crystal; space group; system; method; remark; result
Ni2Si; Pnma; slip by [010] on (001), between atomic planes 0.61 Å apart, axes b < a < c; PBEsol on r2SCAN geometries; not checked against measurements; unstable stacking fault energy (also relaxed sideways) 1775 mJ/m²
cubic gallium(III) arsenide; F-43m; glide on (001) with slip vector 1/2[110], between atomic planes 1.42 Å apart; PBEsol on r2SCAN geometries; not checked against measurements; unstable stacking fault energy (relaxed only along the normal) 1902 mJ/m²
cubic zinc(II) sulfide; F-43m; glide on (111) with slip vector 1/6[11-2], in the glide set, with 2×10²⁰ free electrons per cm³; HSE06 on r2SCAN geometries; not checked against measurements; "unstable stacking fault energy (relaxed only along the normal) 765 mJ/m²; fault energy after the whole slip (relaxed only along the normal) 7.2 mJ/m²"
orthorhombic nickel monosilicide; Pnma; slip on (101) with slip vector [010], between atomic planes 1.36 Å apart, axes b < a < c; PBEsol on r2SCAN geometries; not checked against measurements; unstable stacking fault energy (also relaxed sideways) 1444 mJ/m²
hexagonal indium(III) arsenide; P6_3mc; glide on (11-22) with slip vector 1/3[-1-123], between atomic planes 1.38 Å apart; HSE06 on r2SCAN geometries; "not checked against measurements; the cell has little or no gap"; unstable stacking fault energy (relaxed only along the normal) 1424 mJ/m²
orthorhombic SnAg3; Pmmn; slip on (010) with slip vector [100], between atomic planes 2.40 Å apart, axes b < c < a; RPBE on r2SCAN geometries; not checked against measurements; unstable stacking fault energy (also relaxed sideways) 197 mJ/m²
Ti2AlN; P63/mmc; slip by 1/3[11-20] on (0001), between atomic planes 2.24 Å apart; RPBE on r2SCAN geometries; not checked against measurements; unstable stacking fault energy (relaxed only along the normal) 1560 mJ/m²
tetragonal molybdenum disilicide; I4/mmm; glide on (110) with slip vector 1/2[1-11], between atomic planes 2.20 Å apart, under 3% compressive strain along the plane's normal, counting the work against that constant stress; RPBE on r2SCAN geometries; not checked against measurements; unstable stacking fault energy (also relaxed sideways) 2081 mJ/m²